Computed values

According to r²SCAN, hexagonal Li3B2I (P63/mmc, no. 194) has a ΔHf of -0.3 eV per atom.

According to r²SCAN+rVV10, monoclinic sodium nickel oxide (Na2NiO2) (C2/m, no. 12) has a K0 of 85 GPa.

According to r²SCAN+rVV10, KAuTe (P63/mmc) has a K0 of 34 GPa.

At the r²SCAN+rVV10 level, triclinic scandium indium iodide (ScIn2I7) (P1, no. 1) shows a theoretical Eg of 2.3 eV.

At the r²SCAN level, monoclinic strontium zinc tungstate (Sr2ZnWO6) (C2/m, no. 12) shows an electronic part of the relative permittivity at the r²SCAN level of 4.38.

According to GGA-PBE, B2 NaCl (Pm-3m) has a magnetization M of 0.0 μ_B/atom.

At the r²SCAN level, orthorhombic barium copper fluoride (BaCuF4) (Cmc21, no. 36) shows a ΔHf of -3.0 eV per atom.

According to r²SCAN+rVV10, rhombohedral MgMn(OH)6 (R3, no. 146) has a density of 2.94 g/cm3, a formation energy with respect to competing phases of 21 meV/atom and a cohesive energy per atom of 4.17 eV per atom.